Computed values

According to DFT-r2SCAN, C14H18Cl2N2Pd (P-1) has a r²SCAN energy gap without spin-orbit interaction of 2.69 eV. According to DFT-r2SCAN, Ca4P8Sr (C2/m) has a r²SCAN energy gap without spin-orbit interaction of 1.41 eV.